- monoclinic LiCuCl4 (001) [P21/c]: the study of adsorption in HSE06+D4 (starting from r2SCAN+rVV10's structures) adsorption energy E_ads of CO calculated using HSE06 with the D4 dispersion correction -0.09 eV
- chalcopyrite copper aluminum sulfide (110): the study of adsorption in HSE06+D4 (starting from r2SCAN's structures) adsorption energy E_ads of CO calculated using HSE06 with the D4 dispersion correction -0.66 eV
- rhombohedral MgTiN2 (10-14) [R-3m]: the study of adsorption in HSE06+D4 (starting from r2SCAN+rVV10's structures) adsorption energy E_ads of CO calculated using HSE06 with the D4 dispersion correction -0.47 eV
- orthorhombic Ag2NiF4 (010) [Pbam]: the study of adsorption in HSE06+D4 (starting from r2SCAN's structures) adsorption energy E_ads of CO calculated using HSE06 with the D4 dispersion correction -0.41 eV
- tetragonal Cu2MgSnTe4 (001) [I-42m]: the study of adsorption in HSE06+D4 (starting from r2SCAN's structures) adsorption energy E_ads of CO calculated using HSE06 with the D4 dispersion correction -0.52 eV
- monoclinic Li3Al2VO6 (131) [C2/m]: the study of adsorption in HSE06+D4 (starting from r2SCAN's structures) adsorption energy E_ads of CO calculated using HSE06 with the D4 dispersion correction -0.73 eV, adsorption energy E_ads of H2O calculated using HSE06 with the D4 dispersion correction -0.79 eV, adsorption energy of CO relative to that of H2O at the HSE06-D4 level 0.07 eV
- wolframite-type magnesium molybdate (010), slab: large: the study of adsorption in HSE06+D4 (starting from r2SCAN's structures) adsorption energy E_ads of CO calculated using HSE06 with the D4 dispersion correction -0.38 eV, adsorption energy E_ads of H2O calculated using HSE06 with the D4 dispersion correction -0.89 eV, adsorption energy of CO relative to that of H2O at the HSE06-D4 level 0.51 eV
- tetragonal Sr2SnO4 (distrontium stannate) [P42/ncm], (001) facet: the study of adsorption in HSE06+D4 (starting from r2SCAN+rVV10's structures) adsorption energy E_ads of CO calculated using HSE06 with the D4 dispersion correction -1.01 eV
- orthorhombic PtCuZn2 (001) [Pmmn]: the study of adsorption in HSE06+D4 (starting from r2SCAN's structures) adsorption energy E_ads of CO calculated using HSE06 with the D4 dispersion correction -0.98 eV
- AsSe2 [C2], (001) surface, slab: large: the study of adsorption in HSE06+D4 (starting from r2SCAN+rVV10's structures) adsorption energy E_ads of CO calculated using HSE06 with the D4 dispersion correction -0.17 eV
- cubic ThAg2Cd (110) [Fm-3m]: the study of adsorption in HSE06+D4 (starting from r2SCAN's structures) adsorption energy E_ads of CO calculated using HSE06 with the D4 dispersion correction -2.25 eV
- trigonal ordered Mg0.8Cd0.2Te (11-20) [P3m1]: the study of adsorption in HSE06+D4 (starting from r2SCAN+rVV10's structures) adsorption energy E_ads of CO calculated using HSE06 with the D4 dispersion correction -0.51 eV
- monoclinic K3GdBr6 (10-1) [C2]: the study of adsorption in HSE06+D4 (starting from r2SCAN+rVV10's structures) adsorption energy E_ads of CO calculated using HSE06 with the D4 dispersion correction -0.501 eV
- monoclinic Ag2HgGeS4 (010) [Pc]: the study of adsorption in HSE06+D4 (starting from r2SCAN's structures) adsorption energy E_ads of CO calculated using HSE06 with the D4 dispersion correction -0.26 eV
- Ga2GeS [I-42d], (110) surface: the study of adsorption in HSE06+D4 (starting from r2SCAN's structures) adsorption energy E_ads of CO calculated using HSE06 with the D4 dispersion correction -0.39 eV
- Ag2CdSiTe3Se [Cm], (010) surface: the study of adsorption in HSE06+D4 (starting from r2SCAN+rVV10's structures) adsorption energy E_ads of CO calculated using HSE06 with the D4 dispersion correction -0.42 eV